Calculated properties

Crystal; System; Method; Remark; Back-bond strength as mean ICOHP before modification, Ru–Ru bonds that stay intact at surface Ru bonding to 1 added F [eV]; Mean ICOHP of the intact Ru–Ru back bonds after modification, for surface Ru bonded to 1 added F [eV]
Ru(10-10) + 4.4 F/nm² (adsorbed on the bare surface); 0.92 nm² surface cell; r2SCAN+rVV10; "from a provisional projection; its electronic state is in doubt; r2SCAN+rVV10's magnetism here may be an artefact"; -1.64; -1.54